PBEsol on HSE06 geometries gives a Co–Ge defect pair (Co_i–Ge_Si) in silicon (charge +1, spin 1, about C2v symmetry, nucleus: Si with 3 Si at 2.35 Å and 1 Ge at 2.39 Å, 4.58 Å from the atom with the most spin, mean of 2 alike) (remark: the isotropic part lacks core polarization) an isotropic hyperfine interaction with the ²⁹Si nucleus of -3.03 MHz and an anisotropic ²⁹Si hyperfine constant b (A∥ = a + 2b) of -1.08 MHz.
r2SCAN+rVV10 predicts that the removal of one surface atom as GeH2(g) on Si0.5Ge0.5(100)-(2×1) bearing one H on each dimer atom, following adsorption of 1.6 HF per square nanometre (cell area 1.23 nm²) (remark: not checked against measurements; a rebuilt layer, which a real surface needn't reach; an upper bound; one random arrangement of the alloy) has a ΔE_rem (minimum over sites found, any ligands supplied by the surface) of 4.15 eV.
r²SCAN predicts that Y-doped t-HfO2 (P42/nmc, 6.25% cation substitution, 1.56% of O sites vacant for charge compensation, dopants filling successive cation planes normal to the polar-phase c axis) (fully relaxed Hf30Y2O63 supercell) (remark: not checked against measurements; the tetragonal cell is distorted, and is tetragonal only on average; the cell is held, and may deform if free) has an ε_∞ (mean) of 4.67.
RPBE//rev-vdW-DF2 predicts that CH3O(ads) → CH3(ads) + O(ads) on Si-terminated NbSi2(10-12) (remark: not checked against measurements; the surface itself rearranges) has an energy of reaction with all species adsorbed separately of -1.09 eV.
RPBE//r2SCAN+rVV10 gives the reaction SiH3(NiPr2) → SiH3* + NiPr2* (SiH3(NiPr2) = (diisopropylamino)silane) on bare Ru(0001) surface (supercell area of 1.01 nm²) (remark: r2SCAN+rVV10 missed its lab check on barriers) an apparent activation energy relative to the separated reactants of -0.21 eV.
LDA gives Dy-doped wurtzite GaN with Dy on 16.7% of cation sites (stress-free, Ga40Dy8N48 SQS supercell, one configuration, monodomain) (remark: not checked against measurements) an e33 piezoelectric coefficient of 1.32 C m⁻², an e31 piezoelectric coefficient of -0.58 C m⁻², an e15 piezoelectric coefficient of -0.35 C m⁻² and an effective thin-film piezoelectric coefficient e31,f of -1.12 C m⁻².
a mean-field microkinetic model on r2SCAN+rVV10//rev-vdW-DF2 (worse than guessing on published processes) predicts that the thermal ALD process for TaSi2 with Ta(CH3)3Cl2 as the first precursor and SiH3CH3 as the second reactant on Si-terminated TaSi2(10-12) (doses: 10 Pa for 2 s then 100 Pa for 10 s, with 5 s purges) (remark: this model missed its lab check; the model has no sink for the precursor's carbon, so any that stays limits growth; saturation is unsure, as dense layers rebuild the surface; no growth of TaSi2, with solid SiC favoured; that may be false, as this functional puts deposition too far uphill; not yet steady) has a net number of Si atoms deposited per unit area per cycle at 300 °C of 0.00 atoms/nm² and a net number of Ta atoms deposited per unit area per cycle at 300 °C of 0.00 atoms/nm².
r2SCAN+rVV10//rev-vdW-DF2 predicts that the Mo((CH3)3CN) surface species on the (111) facet of Mo (remark: the same calculation in rev-vdW-DF2 missed its lab check) has a formation energy taking Mo(s), CH4(g), NH3(g) and H2(g) as the reference states of 1.52 eV.
HSE06 on r2SCAN geometries gives an O atom (bonded to 1 Ga and 2 Zn; 3.08 Å from the defect) at an O vacancy holding two H (charge +2; as one H on metal and a hydroxyl; the missing O was bonded to 1 In, 1 Ga and 2 Zn; nearest metals In at 2.0 Å, Zn at 2.2 Å, Zn at 2.4 Å, Ga at 2.6 Å and Zn at 3.5 Å) in amorphous In-Ga-Zn oxide (In:Ga:Zn = 1:1:2) (remark: such values missed their lab check; a learned potential made the glass; includes a lasting rearrangement of the glass) a ¹⁷O QCC (C_Q) of 5.22 MHz.
rev-vdW-DF2 gives CH3NH* → CH3* + NH* on Al/Ir-terminated IrAl(110) (remark: not checked against measurements) an energy of reaction with all species adsorbed separately of -0.08 eV.
optB86b-vdW on r2SCAN geometries predicts that Mo on Sc's site in Al3Sc (space group Pm-3m) (rich limits set by the pure elements or spontaneous vacancies, ignoring other compounds) (remark: not checked against measurements) has a solution energy of Mo under Al-rich conditions, relative to bulk Mo of -0.17 eV and a solution energy of Mo under Sc-rich conditions, relative to bulk Mo of 1.75 eV.
HSE06 on r2SCAN geometries predicts that a Ga atom (bonded to 4 O; 3.55 Å from the defect) at an O vacancy holding one H (charge -1; as H on metal; the missing O was bonded to 3 In; nearest metals In at 1.5 Å, In at 2.2 Å, Ga at 2.5 Å, In at 2.7 Å and In at 3.5 Å) in amorphous oxide with a metal composition of In:Ga:Zn = 3:1:2 (remark: such values missed their lab check; a learned potential made the glass; it may ionize in a larger cell; metals trap two of the electrons, and in HSE06 such forms are almost never as stable as charge +1; includes a lasting rearrangement of the glass) has a NQCC C_Q for Ga-71 of -11.1 MHz.
r2SCAN+rVV10 predicts that the reaction GaCH3(g) → GaCH3* (adsorption of a growth species) on (2 × 2) reconstruction of H-covered GaP(001) (one H on each dimer, 1.18 nm² cell) has a change in the cell's outward dipole (with the molecule adsorbed, from the slab before adsorption) of 0.08 e Å.
PBE0-D3(BJ)/SMD//B3LYP-D4 with no outer waters predicts that the aqueous conversion of [WO2F2(H2O)2] (distorted octahedral, singlet) to [WOF2(OH)2(H2O)] (octahedral, singlet) (balanced by liquid water) (remark: not checked against measurements) has a standard ΔG at 25 °C of 3.3 kJ/mol.
r²SCAN predicts that a Ga atom (bonded to 5 O; 3.52 Å from the defect) at an O vacancy holding two H (charge 0; as two H on metals; the missing O was bonded to 1 Ga and 2 Zn; nearest metals Zn at 1.7 Å, Ga at 2.2 Å, Zn at 2.6 Å, Zn at 3.3 Å and Ga at 3.7 Å) in low-density a-InGaZnO4 model with ρ = 5.53 g·cm⁻³ (remark: not checked against measurements; a learned potential made the glass; includes a lasting rearrangement of the glass; with the core hole its sign may differ) has an initial-state gallium 1s core-electron binding energy minus its mean value in the film without defects of -0.31 eV and a change in the atom's initial-state Ga 1s binding energy on introducing the defect of -0.09 eV.
HSE06 (partly with r2SCAN force constants) + T-matrix and Boltzmann transport gives Ta on C's site in 4H-SiC (space group P63mc) (4H polytype, quasi-cubic (k) C site, charge +1, Ta relaxed off the site, no free-carrier scattering, 1e20 defects/cm³) (remark: the same calculation in r2SCAN missed its lab check on dopants that give free carriers; the defect's scattering is probably a little low; from a small supercell, whose images affect the defect strongly) a mean phonon scattering rate at 2 THz due solely to defect-induced IFC changes of 0.46 ns⁻¹, a mean phonon scattering rate at 3 THz due solely to defect-induced IFC changes of 2.6 ns⁻¹, a mean phonon scattering rate at 4 THz due solely to defect-induced IFC changes of 9.7 ns⁻¹, a mean phonon scattering rate at 6 THz due solely to defect-induced IFC changes of 170 ns⁻¹, a mean phonon scattering rate at 8 THz due solely to defect-induced IFC changes of 210 ns⁻¹ and a mean phonon scattering rate at 12 THz due solely to defect-induced IFC changes of 160 ns⁻¹.
r2SCAN-D4/SMD//B3LYP-D4 predicts that Si-O bond breaking by F⁻(aq) in SiO2 modeled as a SiF3-OSi(OH)F2 cluster (3 additional explicit water molecules, 1 M etchant, associative mechanism) (remark: this method missed its lab check; the change with temperature is unreliable) has a decadic logarithm of the Eyring–Polanyi rate per bond in s⁻¹ at 80 °C with etchant at 1 mol dm⁻³ of 6.6.
r²SCAN predicts that Ir at the Al position in sapphire (alumina) (total magnetic moment 1 μB for q = -1 and 2 μB for q = -2) (remark: one charge is never the lowest (negative U); the spin is unsure; from an extrapolated curve; such barriers missed their lab check, and real ones can be far lower) has a Marcus activation energy for electron capture by the defect in charge state -1 of 0.11 eV.
r²SCAN gives Co at the Ru(0001)/bcc Ta(110) coincidence interface (solute coverage 1 atom per 0.76 nm², 6:5 coincidence cell, 19.5° rotation, Ta strained 0.2% and -1.8%) (remark: not checked against measurements; an idealized interface, with no sites tried inside the Ta) a min E_seg vs. substitutional solute in bulk Ru (E_seg < 0: segregation favored) of -0.29 eV.
rev-vdW-DF2//r2SCAN+rVV10 gives SiMe2(NMe2)2 adsorbed on fluorinated monoclinic HfO2(-111), with 18.3 F per nm² (molecular adsorption, coverage 0.76 nm⁻²) (remark: not checked against measurements; the surface is metastable, as it has a lower form; a bond of the surface opens) an E_ads (negative for stable adsorption) of -1.84 eV.
B2GP-PLYP-D3(BJ)//ωB97X-D3(BJ) predicts that the gas-phase dissociative ionization e⁻ + In(Me-amd) → In + Me-amd⁺ (rearranged) + 2 e⁻ (Me-amd: N,N'-dimethylacetamidinato) (remark: not checked against measurements) has a reaction threshold energy from thermochemistry at 0 K of 11.51 eV.
HSE06 gives C on Al's site in wurtzite AlN (space group P63mc) (in its lowest form at each charge) (remark: not checked against measurements) a change in charged-state formation energy at E_F = VBM, q = +1, hydrostatic ΔV/V = -1.5% of -255 meV, a change in charged-state formation energy at E_F = VBM, q = +1, hydrostatic ΔV/V = +1.5% of 247 meV, a strain-induced shift in formation energy under -2% in-plane biaxial strain on (001), q = +1, E_F = E_VBM of -707 meV, a strain-induced shift in formation energy under +2% in-plane biaxial strain on (001), q = +1, E_F = E_VBM of 662 meV, a change in defect formation energy at -1% strain under uniaxial stress along [100] for charge state +1, most favorable orientation, Fermi level at the VBM of -127 meV and a change in defect formation energy at +1% strain under uniaxial stress along [100] for charge state +1, most favorable orientation, Fermi level at the VBM of 124 meV.
HSE06 predicts that an O–Al defect pair (O_i–Al_Si) in β-silicon nitride (space group P63/m) (charge +1, spin 1, about C1 symmetry, nucleus: N with 2 Si at 1.77 to 1.78 Å and 1 Al at 1.88 Å, with the most spin) has a principal component of A(¹⁴N) with the smallest absolute value of -4.37 MHz, a ¹⁴N A-tensor eigenvalue of intermediate magnitude of -4.60 MHz, a largest-magnitude principal component of the nitrogen-14 hyperfine interaction of 44.7 MHz and a core spin-polarisation contribution to the ¹⁴N Fermi contact term of -16.4 MHz.
RPBE predicts that interstitial N at the coincidence interface of Pnma NiSi(010) with Ta-terminated WC-type TaN(0001) (1 solute per 1.42 nm², 5:19 surface unit cell match, twist angle 7.4°, TaN strain 3.5% and -3%) (remark: the same calculation in r2SCAN missed its lab check; an idealized interface, with no sites tried inside the TaN; the conductor would break within itself first) has a change in Griffith work of interfacial separation per solute atom (Rice-Wang, negative if embrittling), solute on the NiSi fracture surface of 0.49 eV.
r²SCAN gives an O atom (bonded to 2 Ga and 2 Zn; 2.77 Å from the defect) at an O vacancy (charge 0; the missing O was bonded to 1 In and 2 Ga; nearest metals Ga at 1.6 Å, Ga at 1.6 Å, In at 2.7 Å, Ga at 3.2 Å and Zn at 3.3 Å) in amorphous oxide with a metal composition of In:Ga:Zn = 2:1:2 (remark: such values missed their lab check; a learned potential made the glass) a ¹⁷O QCC (C_Q) of -3.17 MHz and an EFG asymmetry parameter η of 0.84.
transition-state theory on optB88-vdW//r2SCAN+rVV10 gives the reaction SiMe3(NEt2) → C7H18NSi* + H* (by C-H scission, on the surface's metal atoms; SiMe3(NEt2) = (diethylamino)trimethylsilane) on TiN (100), bare (1.16 nm² slab cell, gas phase at 10 Pa) (remark: r2SCAN+rVV10 missed its lab check on sticking probabilities; assumes that the H is carried off; with estimated vibrations) a log10(r_net / s⁻¹) per site at 150 °C, competing reactions neglected of -10.0, a log10(r_net / s⁻¹) per site at 250 °C, competing reactions neglected of -8.4, a log10(r_net / s⁻¹) per site at 350 °C, competing reactions neglected of -7.3 and a log10(r_net / s⁻¹) per site at 450 °C, competing reactions neglected of -6.4.
PBEsol gives Hf0.5Zr0.5O2 in the tetragonal P42/nmc structure with Ca replacing 6.25% of the cations, charge-balanced by vacancies on 3.12% of the O sites (Hf15Zr15Ca2O62 SQS supercell, one configuration, matched to the polar phase's (111) plane at -2% biaxial strain, own lowest-energy orientation) (remark: not checked against measurements; the tetragonal cell is distorted, and is tetragonal only on average) an ε_∞ (mean) of 5.18.
optB88-vdW//rev-vdW-DF2 predicts that adsorbed SiI on the Ru/Si-terminated (110) surface of CsCl-type RuSi (remark: the same calculation in rev-vdW-DF2 missed its lab check) has a formation energy taking SiH4(g), HI(g) and H2(g) as reference states of -1.50 eV.
HSE06 on r2SCAN+rVV10 geometries gives B1-phase GaN with Ca occupying 16.7% and Zr occupying 16.7% of cation sites (fully relaxed Ga32Ca8Zr8N48 supercell, one special quasi-random structure) (remark: the same calculation in r2SCAN+rVV10 missed its lab check) a total energy relative to the wurtzite structure of 417.2 meV per formula unit.
r2SCAN+rVV10 predicts that a 5-layer stack of WSe2 in AbA BcB CaC AcA CbC stacking (stacking written from the bottom layer up, anion sites capitalized) (remark: not checked against measurements) has a mean on-site electrostatic potential of layer 2 with respect to that of layer 1 (layers labeled from the bottom) of -40.1 mV, an electron transfer into layer 2 from the underlying layer 1 of 1.34 ×10¹² cm⁻², a mean on-site electrostatic potential of layer 3 with respect to that of layer 2 (layers labeled from the bottom) of -48.0 mV, an electron transfer into layer 3 from the underlying layer 2 of 1.44 ×10¹² cm⁻², a mean on-site electrostatic potential of layer 4 with respect to that of layer 3 (layers labeled from the bottom) of -1.4 mV and an electron transfer into layer 4 from the underlying layer 3 of -0.03 ×10¹² cm⁻².
r2SCAN+rVV10 predicts that a free-standing (001) film of 6 cation layers cut from rutile (P42/mnm) GeO2 (bare) (remark: not checked against measurements) has a separation of cation layers 1 and 2 (layer 1 outermost, mean of the two faces) of 0.981 angstrom, a separation of cation layers 2 and 3 (layer 1 outermost, mean of the two faces) of 1.792 angstrom and a separation of cation layers 3 and 4 (layer 1 outermost, mean of the two faces) of 1.168 angstrom.
PBEsol on rescaled r2SCAN geometries predicts that an added oxygen atom in amorphous WSi2 (in one cell, at the highest saddle of the easiest endless path, with nearby atoms Si 1.76, Si 1.92, W 2.42, W 2.47, W 2.66 Å away, without zero-point energy) (remark: not checked against measurements; for H in metallic glasses such barriers are mostly above the measured ones; a learned potential made the glass) has an E_a per atom for permeation from triplet O2(g) of -0.53 eV and a diffusion activation energy of 2.82 eV.